formula & case & theory & remark & formation energy of the defect in the +1 charge state [eV] & formation energy of the defect in the -1 charge state [eV] \\
\hline
Cl on O's site in amorphous In-Ga-Zn oxide (In:Ga:Zn = 1:1:2) & at an O site originally bonded to Zn at 1.97 Å, In at 2.12 Å, In at 2.17 Å, In at 2.30 Å, Fermi level at the conduction band minimum, against ½Cl2 and ½O2 & HISS & a learned potential made the glass; not checked against measurements; one site in one model; includes a lasting rearrangement of the glass & 2.56 & 1.91 \\